First-principles data

short-circuited TiN(111)/Hf0.5Zr0.5O2(001)/TiN(111) capacitor with a polar Pca2_1 film and Ti-terminated electrodes, 8 cation planes thick, ordered alloy, rock-salt TiN strained to fit the film, abrupt single-domain model, polarization counted from cubic fluorite, with Nb in place of the metal of the electrode's first plane at its top interface, at the bottom electrode | RPBE on r2SCAN+rVV10 geometries (remark: the same calculation in r2SCAN+rVV10 missed its lab check; includes any change in the interface's bonding) | Φn(P away from electrode) − Φn(P toward electrode): 0.55 eV